Calculated properties

Crystal; Space group; System; Theory; Remark; Result
trigonal TaHfS2Te2; #156; Br at the Te position (next to 3 Ta), 25% Br; PBEsol; -; density of states within about 0.4 eV of the Fermi level 0.471 states/eV per atom
PdAu2; R-3m; (10-11) surface, 6.1 Å film; r²SCAN; -; density of states within about 0.2 eV of the Fermi level 0.517 states/eV per atom
tetragonal Au2Ta3; #139; -; PBEsol; -; density of states within about 0.4 eV of the Fermi level 0.590 states/eV per atom
orthorhombic Bi2OS2; #36; -; r²SCAN; -; "lattice constant a 3.924 Å; lattice constant b 15.40 Å; lattice constant c 7.520 Å"
BaPd2PAs; I4/mmm; -; mBEEF; -; density of states within about 0.4 eV of the Fermi level 0.369 states/eV per atom
triclinic AuRbI4O12; #1; neutral O monovacancy (site 6 of 6), 36-atom cell, from the pure elements; r²SCAN; -; formation energy 1.28 eV
orthorhombic Ag2O3; #43; In at the Ag position, 8.33% In; HSE06; -; "calculated widest gap near the Fermi level 1.761 eV; calculated gap between filled and empty levels 1.761 eV"
orthorhombic ZnTi2O; #63; (001) facet, 6.2 Å film; v2-sregTM; -; work function 3.69 eV
rhombohedral V2Ti2CN3; #166; (11-20) facet, 4.4 Å film; HSE06; -; density of states within about 0.2 eV of the Fermi level 0.310 states/eV per atom
monoclinic Zr5YN6; #12; -; PET-OMat-S (machine-learned potential); -; formation energy -1.81 eV/atom
Pt3Ba2; -; (110) thin film, about 7 Å thick, with Ag for the outermost Pt; r²SCAN; -; work function 2.82 eV
tetragonal Ni3Sb; #139; neutral Ni monovacancy (site 2 of 3), 32-atom cell; TASK; -; density of states within about 0.4 eV of the Fermi level 0.702 states/eV per atom
rhombohedral TcRbF6; #166; -; vdW-DF-C09; doubtful: the average over energy may be far from the value at the Fermi level itself, and can even change the other way; density of states within about 0.4 eV of the Fermi level 1.032 states/eV per atom
Ti4Ru5Ga; P4/mmm; Pb substituting for Ga, 1 in 4; r²SCAN+SOC; -; density of states within about 0.4 eV of the Fermi level 0.240 states/eV per atom
tetragonal TiCu4Te4; #121; neutral Ti monovacancy, 36-atom cell; M06-SX; -; "calculated widest gap near the Fermi level 0.779 eV; calculated gap between filled and empty levels 0.000 eV; net spin moment of the cell 1.959 μB; largest spin moment on one atom 0.197 μB"
hexagonal Ni3Mo; #194; (10-10) facet, 8.7 Å film; LDA; doubtful: it includes the strain energy of another functional's geometry; surface energy 3.03 J/m2
rhombohedral AuHfN; #166; Cu at the Au position, 1 in 8; r²SCAN; -; substitution energy 1.18 eV
orthorhombic Ga5Cu2Ba; #71; Co at the Cu position, 1 in 8; HSE06; -; density of states within about 0.4 eV of the Fermi level 0.285 states/eV per atom
tetragonal Ga4CuNi3Ca2; #115; neutral Cu-on-Ga antisite (site 3 of 3), 30-atom cell, from the pure elements; r²SCAN; -; formation energy 1.14 eV
monoclinic In2AgTe3I; #8; -; AM05; -; calculated band gap 0.55 eV
tetragonal NbHfAlO6; #102; -; PBEsol; -; electron effective mass 1.15 m_e
hexagonal Al3ZnCa3Ge2; #189; neutral Zn-on-Ge antisite, 27-atom cell, from the pure elements; MACE-MPA-0 (machine-learned potential); -; formation energy 0.70 eV
trigonal TiSi2C3; #156; -; LDA; -; calculated band gap 1.19 eV
trigonal Ga7InSe5S3; #156; neutral S monovacancy (site 2 of 3), 48-atom cell; PBEsol+D3(BJ); -; "calculated widest gap near the Fermi level 0.790 eV; calculated gap between filled and empty levels 0.790 eV"